Calculated properties

hexagonal close-packed Ba, (0001)-oriented surface, 7.1 Å slab by MACE-MPA-0 (machine-learned potential) => surface formation energy 0.23 J/m²
Ba2CdAsBi (Cmc2_1, no. 36), (110)-oriented surface, 13.7 Å slab by DFT (r2SCAN) => surface formation energy 0.63 J/m²
Sc2Mn2CSi2 (I4/mmm, no. 139), (100)-oriented surface, 7.5 Å slab by hybrid DFT (HSE06) (remark: doubtful: it includes the strain energy of another functional's geometry) => surface formation energy 1.82 J/m²
Ta2Pd intermetallic (P4/nmm, no. 129), (100)-oriented surface, 8.2 Å slab by r2SCAN+D3(BJ)-ATM => surface formation energy 3.01 J/m²